Computed values

Compound, Space group, Method, Result, lab value
Al2O3, R-3, r²SCAN shifted to the HSE06 gap, "index of refraction at 589 nm for light polarized perpendicular to the c-axis 1.71; n (E ∥ c, λ = 589 nm) 1.69", "Al2O3 (phase not stated): refractive index 1.76 (at 589 nm, along c, hexagonal); Al2O3 (sapphire, R-3c): refractive index 1.76 (single crystal, at 1000 nm, in the basal plane)"
LaY4Mg5, P4/mmm, DFT (r2SCAN), atomic volume 28 Å³ per atom, -
SrNi9P5, P63/mmc, DFT (r2SCAN), average partial charge on strontium by Bader partitioning 1.48 e; average partial charge on nickel by Bader partitioning 0.07 e; average partial charge on phosphorus by Bader partitioning -0.43 e, -
KSnPS4, P21/c, r²SCAN shifted to the HSE06 gap, calculated excess of the optical onset over the energy gap 0.13 eV; optical absorption edge at 10 μm⁻¹ (direct transitions only) 3.06 eV; direct-transition absorption coefficient α(589 nm) 0.00 per μm; ideal solar conversion efficiency of a 0.5 micron thick PV cell without phonon-assisted absorption 8.9 %, -
Y2RuB10, Pbam, DFT (r2SCAN), unscreened Drude plasma frequency ħω_p 2.48 eV; lowest principal unscreened plasma frequency 2.11 eV; lowest-energy plasmon 20.63 eV; solar absorptance at zero transmittance 60 %; VLT (10 nm film) 37 %; hyperbolic spectral bandwidth Δ(ħω) 0.05 eV, -
HfZrCSb, P-6m2, DFT (r2SCAN), Hf–C nearest-neighbor distance 2.30 Å; Zr–C nearest-neighbor distance 2.35 Å; Hf–Sb nearest-neighbor distance 2.98 Å; Zr–Sb nearest-neighbor distance 3.01 Å, -
SrGa2Se4, I422, r²SCAN with spin–orbit coupling, electronic band gap at the r2SCAN+SOC level 2.15 eV, -
InCrAsO6, P42nm, hybrid DFT (HSE06), calculated minimum direct energy gap 1.72 eV, -
Mg4NiPd2, R-3m, DFT (r2SCAN), unscreened Drude plasma frequency ħω_p 5.54 eV; lowest principal unscreened plasma frequency 5.45 eV; lowest-energy plasmon 7.19 eV; LSPR quality factor −ε′/ε″ (λ = 633 nm) 0.76; solar absorptance at zero transmittance 28 %; VLT (10 nm film) 31 %, -
TiPdSb, P-62m, DFT (r2SCAN), density of states at the Fermi level with spin-orbit coupling 0.12 per eV per atom, -
Ti8FeNi3, P4/mmm, DFT (r2SCAN), CIELAB lightness 81; a* -3; yellowness (b*) 5; CIELAB chroma C* 6, -
Tl2Sc2TeS6, C2/m, r²SCAN+rVV10, electric field gradient (EFG) Vzz at tellurium nuclei -5.54 ×10²¹ V/m²; asymmetry parameter of the electric field gradient at Te 0.06, -